Calculated properties

According to r²SCAN, Sn-119 Moessbauer spectrometry of intermetallic La4Rh2Sn in Cc, monoclinic has an isomer shift against CaSnO3 or SnO2 (Sn) of 1.89 mm/s, a quadrupole splitting (Sn) of 0.85 mm/s, a field gradient Vzz (Sn) of -9.62 ×10²¹ V/m² and a field gradient's asymmetry (Sn) of 0.65. At the r²SCAN level, Sn-119 Moessbauer spectrometry of intermetallic Sc2Co2Sn in Immm, orthorhombic shows an isomer shift against CaSnO3 or SnO2 (Sn) of 1.59 mm/s, a quadrupole splitting (Sn) of -1.20 mm/s, a field gradient Vzz (Sn) of 12.9 ×10²¹ V/m² and a field gradient's asymmetry (Sn) of 0.90. According to r²SCAN, Sn-119 Moessbauer spectrometry of scandium tin selenide (Sc4SnSe3) in I4/mmm, tetragonal has an isomer shift against CaSnO3 or SnO2 (Sn) of 1.91 mm/s, a quadrupole splitting (Sn) of 0.08 mm/s, a field gradient Vzz (Sn) of -0.91 ×10²¹ V/m² and a field gradient's asymmetry (Sn) of 0.00. According to r²SCAN, Sn-119 Moessbauer spectrometry of ordered Ag7Sn0.5Ge0.5 in Amm2, orthorhombic has an isomer shift against CaSnO3 or SnO2 (Sn) of 2.17 mm/s, a quadrupole splitting (Sn) of -0.35 mm/s, a field gradient Vzz (Sn) of 4.18 ×10²¹ V/m² and a field gradient's asymmetry (Sn) of 0.00. According to r²SCAN, Sn-119 Moessbauer spectrometry of intermetallic SrIrSn in C2/m, monoclinic has an isomer shift against CaSnO3 or SnO2 (Sn) of 1.86 mm/s, a quadrupole splitting (Sn) of -1.81 mm/s, a field gradient Vzz (Sn) of 20.5 ×10²¹ V/m² and a field gradient's asymmetry (Sn) of 0.65. According to r²SCAN, Sn-119 Moessbauer spectrometry of Na15SnGe8P in Cmcm, orthorhombic has an isomer shift against CaSnO3 or SnO2 (Sn) of 1.96 mm/s, a quadrupole splitting (Sn) of -0.67 mm/s, a field gradient Vzz (Sn) of 7.50 ×10²¹ V/m² and a field gradient's asymmetry (Sn) of 0.71. At the r²SCAN level, Sn-119 Moessbauer spectrometry of intermetallic La2Mg3Sn2 in C2/m, monoclinic shows an isomer shift against CaSnO3 or SnO2 (Sn) of 1.87 mm/s, a quadrupole splitting (Sn) of -0.80 mm/s, a field gradient Vzz (Sn) of 8.55 ×10²¹ V/m² and a field gradient's asymmetry (Sn) of 0.92. At the r2SCAN+rVV10 level, the 119Sn Mössbauer spectrum of K2MnSnTe4 in I-42m shows an isomer shift against CaSnO3 or SnO2 (Sn) of 1.84 mm/s, a quadrupole splitting (Sn) of 0.10 mm/s, a field gradient Vzz (Sn) of -1.15 ×10²¹ V/m² and a field gradient's asymmetry (Sn) of 0.00. At the r2SCAN+rVV10 level, Sn-119 Moessbauer spectrometry of gold tin antimonide (AuSnSb2) in Cmmm, orthorhombic shows an isomer shift against CaSnO3 or SnO2 (Sn) of 2.65 mm/s, a quadrupole splitting (Sn) of -0.24 mm/s, a field gradient Vzz (Sn) of 2.85 ×10²¹ V/m² and a field gradient's asymmetry (Sn) of 0.33. At the r2SCAN+rVV10 level, Sn-119 Moessbauer spectrometry of barium ruthenium tin phosphide (BaRuSnP) in P4/nmm, tetragonal shows an isomer shift against CaSnO3 or SnO2 (Sn) of 2.23 mm/s, a quadrupole splitting (Sn) of 0.93 mm/s, a field gradient Vzz (Sn) of -11.2 ×10²¹ V/m² and a field gradient's asymmetry (Sn) of 0.00. At the r²SCAN level, Sn-119 Moessbauer spectrometry of intermetallic SrMgAu2Sn in I-4m2, tetragonal shows an isomer shift against CaSnO3 or SnO2 (Sn) of 1.85 mm/s. At the r2SCAN+rVV10 level, Sn-119 Moessbauer spectrometry of strontium tin telluride (Sr4SnTe5) in I4, tetragonal shows an isomer shift against CaSnO3 or SnO2 (Sn) of 3.73 mm/s, a quadrupole splitting (Sn) of 0.59 mm/s, a field gradient Vzz (Sn) of -7.10 ×10²¹ V/m² and a field gradient's asymmetry (Sn) of 0.00. At the r²SCAN level, Sn-119 Moessbauer spectrometry of CaSnSi4O10 in P4/ncc, tetragonal shows an isomer shift against CaSnO3 or SnO2 (Sn) of 3.44 mm/s, a quadrupole splitting (Sn) of 0.62 mm/s, a field gradient Vzz (Sn) of -7.43 ×10²¹ V/m² and a field gradient's asymmetry (Sn) of 0.00. According to r2SCAN+rVV10, Sn-119 Moessbauer spectrometry of potassium plutonium tin sulfide (K2PuSnS4) in P2/m, monoclinic has an isomer shift against CaSnO3 or SnO2 (Sn) of 3.56 mm/s, a quadrupole splitting (Sn) of -0.09 mm/s, a field gradient Vzz (Sn) of 0.95 ×10²¹ V/m² and a field gradient's asymmetry (Sn) of 0.94. According to r²SCAN, Sn-119 Moessbauer spectrometry of intermetallic PdGaSn in F-43m, cubic has an isomer shift against CaSnO3 or SnO2 (Sn) of 1.97 mm/s and a quadrupole splitting (Sn) of 0.00 mm/s. At the r²SCAN level, the 119Sn Mössbauer spectrum of Sc3PtIn3Sn2 in P-62m shows an isomer shift against CaSnO3 or SnO2 (Sn) of 1.74 mm/s, a quadrupole splitting (Sn) of 1.03 mm/s, a field gradient Vzz (Sn) of -12.4 ×10²¹ V/m² and a field gradient's asymmetry (Sn) of 0.00.